dissociation of adsorbed Si2Cl6 into adsorbed SiCl2SiCl3 and Cl on the Co-covered, Si-terminated CoSi2(111) surface (2.7 Co nm⁻²), in-plane cell area 1.12 nm² by harmonic transition-state theory on r2SCAN+rVV10//rev-vdW-DF2 (remark: the same calculation in rev-vdW-DF2 missed its lab check on clean surfaces' barriers; may include the slab's own magnetism; an adsorbate has partly split; DFT didn't follow the whole path; the saddle is mainly another motion than the bond's breaking) → log₁₀(k_−1/s⁻¹), reverse step, per site with θ = 1 for each reacting adsorbate, T = 300 °C -2.8
amorphous oxide of In and Ga in the atomic ratio 1:5, Ga atom (bonded to 4 O at 1.79 to 1.95 Å), quenched structure 1, no defects by DFT-r2SCAN (remark: such values missed their lab check; a learned potential made the glass) → NQCC C_Q for Ga-71 27.0 MHz, quadrupolar asymmetry 0.88
gaseous SnHEt3⁻, doublet, anion of: triethylhydridotin by ωB97X-D3(BJ) (remark: the ion is at best metastable) → largest C–Sn–H bond angle 170 degrees
4H-polytype SiC, (000-1) surface with bilayer steps, remaining dangling bonds terminated by H, reaction SiH2(g) → SiH2* (addition to dangling bonds; one Si atom bonds to the bare site) at a bare Si atom at a step's edge, neighbouring Si site occupied by H, cell area 2.62 nm² by ωB97M-V//r2SCAN+rVV10 with a CCSD(T) cluster correction (remark: not checked against measurements; a structure isn't fully relaxed) → energy of reaction, from isolated reactants to product -2.55 eV
gas-phase electron-impact dissociative ionization SiFCl2 + e⁻ → Cl⁺ + SiFCl + 2e⁻ by PBE0-D3(BJ)//ωB97X-D3(BJ) (remark: not checked against measurements) → thermodynamic energy threshold E_thr at 0 K 15.88 eV
removal of one oxygen atom from an isolated V(O)H3 molecule to leave VH3 by r2SCAN-D4//ωB97X-D3(BJ) (remark: not checked against measurements) → BDE(0 K) 6.59 eV
MoH2Cp2 adsorbed on Si-terminated Mo3Si(110) by r2SCAN+rVV10//rev-vdW-DF2 (remark: the same calculation in rev-vdW-DF2 missed its lab check) → ΔE_ads (negative for stable adsorption) -1.45 eV, formation energy referenced to solid Mo and gas-phase CH4 and H2 11.72 eV
fifth transition state in the aqueous cleavage of the Si-N bond of Si(NH2)2-NH in the ring Si(NH2)2NH(SiH2NH)2 (a cluster model of silicon nitride) by HF with H3O⁺, 3 further explicit waters, etchant at 1 mol/L, its parts already together, associative path; at this point: Si-N breaks by ωB97M-V/SMD//B3LYP-D4 → Si-N WBO (bond to leaving group) 0.14, IAO charge on the central Si atom 1.82 e, IAO-derived partial atomic charge on the N being displaced -1.00 e
gaseous butyrolactone, name: γ-butyrolactone by CCSD(T)//ωB97X-D3(BJ) → ionization energy without geometry relaxation 10.39 eV, adiabatic ionization energy 10.03 eV
non-crystalline In–Ga–Zn oxide with [In]:[Ga]:[Zn] = 1:1:4, In atom (bonded to 5 O at 2.09 to 2.19 Å), quenched structure 4, no defects by HSE06 on r2SCAN geometries (remark: such values missed their lab check, which had only other elements; a learned potential made the glass) → ¹¹⁵In C_Q 318 MHz
Cu in Fm-3m, He trapped at a vacancy by RPBE on rescaled r2SCAN geometries (remark: not checked against measurements) → log10 of the vacancy-to-host-atom ratio at which half of the helium is trapped at 100 °C -32.8, log10 of the vacancy-to-host-atom ratio at which half of the helium is trapped at 400 °C -18.1, log10 of the vacancy-to-host-atom ratio at which half of the helium is trapped at 800 °C -11.2
monoclinic IGZO in P2/m, Mg_Zn-F_i pair, cation-ordered supercell, global-minimum configuration found per charge state by DFT-r2SCAN (remark: not checked against measurements) → relaxation volume (charge state -1, electron reservoir at the VBM) 5.5 Å^3, relaxation volume of the defect with charge -1, electron chemical potential at the CBM 2.3 Å^3, sensitivity of the defect formation energy to biaxial tensile strain in the (001) plane, charge state -1, electron chemical potential at the VBM -211 meV/%, rate of change of formation energy with axial tensile strain, stress applied along [100] only, charge -1, electron chemical potential at the valence band maximum -50 meV/%
an isolated pair of neutral W and Hg atoms, lowest electronic state found, relative to the separate atoms by scalar-relativistic r2SCAN (remark: not checked against measurements) → potential energy of interaction with the atoms 1 Å apart 328.0 eV, potential energy of interaction with the atoms 1.1 Å apart 206.8 eV
gaseous Al(C2H5)2Cp by PBE0-D3(BJ) → molecular dipole moment 0.74 D, ε_HOMO -6.02 eV, theoretical frontier orbital energy gap 5.67 eV, zero-point vibrational energy 560.2 kJ mol⁻¹, standard molar entropy at 298 K 462 J/(mol K)
aqueous conversion of [Ni(H2NSO3)(H2O)5]⁺ (octahedral, triplet, ligand bound by 1 amide N) to [Ni(H2NSO3)(H2O)4]⁺ (octahedral, triplet, ligand bound by 1 amide N and 1 sulfuryl O), balanced by liquid water; ligand, in any protonation state: sulfamate by ωB97M-V/SMD//B3LYP-D4 with no outer waters (remark: not checked against measurements; a structure keeps a stray imaginary mode) → standard free energy change ΔG° at 25 °C 15.2 kJ mol⁻¹
cubic platinum dialuminide in Fm-3m, CaF2 prototype, tensile axis ∥ [100], all other σ_ij = 0 by DFT-r2SCAN (remark: past the first instability in r2SCAN) → strain energy at 10% tensile strain 44.0 meV per atom, strain energy at 12.5% tensile strain 66.1 meV per atom, strain energy at 15% tensile strain 92.6 meV per atom, strain energy at 17.5% tensile strain 123.3 meV per atom, strain energy at 20% tensile strain 158.5 meV per atom, strain energy at 22.5% tensile strain 198.6 meV per atom